Crystal; Case; Theory; Remark; Initial-state gallium 1s core-electron binding energy minus its mean value in the film without defects [eV]; Change in the atom's initial-state Ga 1s binding energy on introducing the defect [eV]
amorphous oxide of Ga and Zn in the atomic ratio 5:1; "Ga atom (bonded to 4 O; 3.31 Å from the defect) at an O vacancy holding one H (charge -1; as H on metal; the missing O was bonded to 3 Ga; nearest metals Ga at 1.5 Å, Ga at 1.7 Å, Ga at 1.9 Å, Ga at 3.3 Å and Ga at 3.5 Å)"; r2SCAN; "not checked against measurements; a learned potential made the glass; metals trap two of the electrons, and in HSE06 such forms are almost never as stable as charge +1; without the cell's charged background, about 0.2 eV higher per unit of positive charge; with the core hole its sign may differ"; 0.12; -0.22